DFT results

non-crystalline In–Ga–Zn oxide with [In]:[Ga]:[Zn] = 10:1:1, O atom (bonded to 3 In and 1 Ga; 2.75 Å from the defect) at interstitial H (charge -1; as a hydroxyl; nearest metals Ga at 2.5 Å, In at 2.7 Å, In at 2.9 Å, In at 2.9 Å and In at 2.9 Å) by LAK on r2SCAN geometries (remark: such values missed their lab check; a learned potential made the glass; metals trap two of the electrons, and in HSE06 such forms are almost never as stable as charge +1; the sign means little, as η is near 1) → nuclear quadrupole coupling constant C_Q of ¹⁷O 2.28 MHz
non-crystalline In–Ga–Zn oxide with [In]:[Ga]:[Zn] = 2:3:1, O atom (bonded to 3 In at 2.05 to 2.10 Å), defect-free quenched configuration #3 by r2SCAN meta-GGA (remark: such values missed their lab check; a learned potential made the glass) → nuclear quadrupole coupling constant C_Q of ¹⁷O 5.79 MHz, quadrupolar asymmetry 0.33